DFT results

| Formula | Symmetry | measured | Method | r²SCAN bandgap excluding SOC [eV] |
|---|---|---|---|---|
| FH6NaO6Te | R3 | - | r2SCAN | 4.71 |
| C7H7BrN2O | P2_1 | - | r2SCAN | 3.82 |
| N2WZn | P6_3/mmc | - | r2SCAN | 0.50 |
| Br6Li2NaSc | C2 | - | r2SCAN | 3.63 |
| Ba6ClF2N3 | P-3m1 | - | r2SCAN | 1.15 |
| C14H4Cl2N2O6 | P2_1/c | - | r2SCAN | 2.26 |
| C7H14NNaO9P2 | P-1 | - | r2SCAN | 3.46 |
| Al2Ca5Sb6 | Pbam | optical gap 0.65 eV (Ca5Ga2As6 type, optical absorption) | r2SCAN | 0.39 |
| Ba2F2O2Zn | I4/mmm | - | r2SCAN | 1.92 |
| C16H14BrCuN2O | P-1 | - | r2SCAN | 0.64 |
| AgCl5KLa | C2/c | - | r2SCAN | 4.04 |
| Rb2NaLiSe2 | Ibam | - | r2SCAN | 2.83 |
| Br6TiTl2 | Fm-3m | - | r2SCAN | 1.62 |
| Y2Zr2S7 | Imm2 | - | r2SCAN | 0.16 |
| α-GeTe | R3m | optical gap 0.8 eV (crystalline, approximate absorption edge, probably Burstein-shifted above the true gap) | r2SCAN | 0.52 |
| LaB5O9 | P21/c | - | r2SCAN | 5.42 |
| AuBiO2 | P6_3/mmc | - | r2SCAN | 0.71 |
| RuTa2(P2O7)3 | P21/c | - | r2SCAN | 0.43 |
| CdCs2O2 | C2/m | - | r2SCAN | 1.90 |
| cubic CdF3Rb | - | - | r2SCAN | 3.96 |
| C8H14AgNO5S | P-1 | - | r2SCAN | 3.41 |
| O6PbPtTe | P-31c | - | r2SCAN | 2.10 |
| F4La2Te | R-3m | - | r2SCAN | 2.40 |
| Al3BC | P6_3/mmc | - | r2SCAN | 0.70 |
| Se2S | P1 | - | r2SCAN | 1.42 |
| O7P4Se | P-1 | - | r2SCAN | 3.84 |
| HfLa2O5 | Cmcm | - | r2SCAN | 3.99 |
| B3H12KSr | Pna2_1 | - | r2SCAN | 6.59 |
| C8H13ClN2O4Pd | P2_1/m | - | r2SCAN | 4.14 |
| As4Ba3Si | Pnma | - | r2SCAN | 1.34 |
| Ga2I4KTl | P2/m | - | r2SCAN | 2.11 |
| Ag2BiF5 | Pnma | - | r2SCAN | 3.13 |